Simulation summary

Formula, Symmetry, Case, Functional, Shortest distance from N to the nearest N [Å], Shortest distance from N to the nearest Ru [Å], Shortest distance from N to the nearest Al [Å], Shortest distance from Ru to the nearest Ru [Å], Shortest distance from Ru to the nearest Al [Å], Shortest distance from Al to the nearest Al [Å]
Ru2Al3, I4/mmm, "random distribution of interstitial nitrogen, defect-to-lattice-site ratio 6.0:100", DFT (PBEsol), 2.79, 1.92, 1.74, 2.89, 2.41, 2.59